Computed values

crystal, system, method, remark, gas-phase electronic energy component of the Gibbs free energy of activation at 25 °C [kJ/mol], implicit solvation term in ΔG‡ (25 °C) [kJ/mol], ZPE part of the Gibbs barrier (25 °C) [kJ/mol], thermal enthalpy term ΔH‡_therm of the Gibbs energy of activation at 25 °C [kJ/mol], −TΔS contribution to ΔG‡ at 25 °C [kJ/mol]
the aqueous cleavage of the Ge-Sn bond of Ge(OH)3-SnH3 (a cluster model of GeSn) by HF, "3 further explicit waters, etchant at 1 mol/L, associative path", ωB97M-V/SMD//B3LYP-D4, this method missed its lab check, 70.0, 16.1, -4.4, -1.3, 54.5